{"compound": "K2GeH6", "space_group": "Fm-3m", "system": "(211) surface", "method": "DFT (r2SCAN)", "surface energy [J/m2]": 0.10}
{"compound": "AgSbTeS", "space_group": "R3m, #160", "method": "hybrid DFT (HSE06)", "calculated band gap [eV]": 0.44}
{"compound": "cobalt tin silicide (CoSn2Si2)", "space_group": "C2/m, #12", "method": "DFT (r2SCAN)", "volume [Å³/atom]": 19.3}
{"compound": "iron indium aluminum oxide (FeIn2AlO6)", "space_group": "P-6m2, #187", "method": "r2SCAN+U", "density [g/cm³]": 5.98, "energy above competing phases [meV/atom]": 27}
{"compound": "strontium copper oxide (SrCu3O4)", "space_group": "P4/mmm, #123", "method": "r2SCAN+U", "magnetic moment [μB/atom]": 0.00}
{"compound": "sodium osmium fluoride (Na2OsF7)", "space_group": "P2_1/c, #14", "method": "DFT (r2SCAN)", "density [g/cm³]": 4.03, "energy above competing phases [meV/atom]": 45, "cohesive energy [eV/atom]": 4.07}
{"compound": "Al7O2F17", "space_group": "C2/c, #15", "method": "DFT (r2SCAN)", "density [g/cm³]": 3.09, "energy above competing phases [meV/atom]": 82, "cohesive energy [eV/atom]": 5.48}
{"compound": "yttrium rhodium platinum germanide (Y4RhPt6Ge6)", "space_group": "Im-3m, #229", "method": "DFT (r2SCAN)", "magnetic moment [μB/atom]": 0.00}
{"compound": "LiHg4SbTe3", "space_group": "P-43m, #215", "method": "r2SCAN+rVV10", "formation energy [eV/atom]": -0.21}
{"compound": "cobalt palladium zirconium oxide (CoPd2ZrO6)", "space_group": "Cmmm, #65", "method": "r2SCAN+U", "largest atomic moment [μB]": 2.56, "magnetisation [T]": 0.00, "lead of parallel spins over the best other order [meV per magnetic atom]": -17}
{"compound": "Hf6CrMn3Ga2N2", "space_group": "Imma", "method": "DFT (r2SCAN)", "formation energy [eV/atom]": -0.81}
{"compound": "holmium iron carbide (HoFeC2)", "space_group": "Cc, #9", "method": "DFT (r2SCAN)", "bulk modulus [GPa]": 169}